* AlSiCN (space group R3m): HSE06 calculated band gap 2.72 eV
* AgCu2PSe4 (space group I-42m): HSE06 calculated band gap 1.25 eV
* NaSr3Be3(BO3)3F4 (space group R3m): HSE06 calculated band gap 6.77 eV
* CsCu2TaSe4 (cesium copper tantalum selenide) (space group Ama2): HSE06 calculated band gap 2.71 eV